DFT results

When CH₁₀AlFN₂O₆P₂ (Cmcm, #63) is calculated with r2SCAN+rVV10, the mean on site force constant (F) is 140 N/m.
When CaB₂O₆H₄ (C2/c, #15) is calculated with r²SCAN, the vibrational free energy (50 K) is 170 meV/atom, the vibrational free energy (100 K) is 170 meV/atom, the vibrational free energy (200 K) is 165 meV/atom, the vibrational free energy (298 K) is 156 meV/atom, the vibrational free energy (600 K) is 105 meV/atom and the vibrational free energy (1000 K) is -5 meV/atom.
We ran r²SCAN on ScOF (P2₁/c, #14) (at 300 K) and found that its cubic forces at classical thermal displacements percent of harmonic is 16, its four phonon percent of heat carrying phonons scattering is 6 and its tunnelling percent of conductivity is 9.
We ran r²SCAN on Ca2SnO2S2 (C2/m) (at 300 K) and found that its lattice thermal conductivity (a) is 3.4 W/(m K), its lattice thermal conductivity (b) is 4.7 W/(m K) and its lattice thermal conductivity (c) is 3.4 W/(m K).
We ran r2SCAN+rVV10 on the strontium hafnium telluride SrHfTe₃ (C2/m, #12) and found that its rms displacement at 298 K (Te, a) is 0.115 Å, its rms displacement at 298 K (Te, b) is 0.109 Å and its rms displacement at 298 K (Te, c) is 0.120 Å.
We ran r²SCAN on BaSb2B4O12 (C2/c) and found that its vibrational free energy (50 K) is 102 meV/atom, its vibrational free energy (100 K) is 101 meV/atom, its vibrational free energy (200 K) is 93 meV/atom, its vibrational free energy (298 K) is 80 meV/atom, its vibrational free energy (600 K) is 10 meV/atom and its vibrational free energy (1000 K) is -132 meV/atom.
When Gd2TiO5 (Pnma) is calculated with PBEsol, the electronic permittivity is 4.79, the ionic permittivity is 12.2, the refractive index is 2.19, the birefringence is 0.043, the reflectance below the gap is 0.139 and the electronic polarisability is 14.5 Å³ per formula unit.
When the zirconium titanium nitride ZrTi₂N (Cmmm, #65) is calculated with r²SCAN, the plasma energy (a) is 2.7 eV, the plasma energy (b) is 3.6 eV and the plasma energy (c) is 4.1 eV.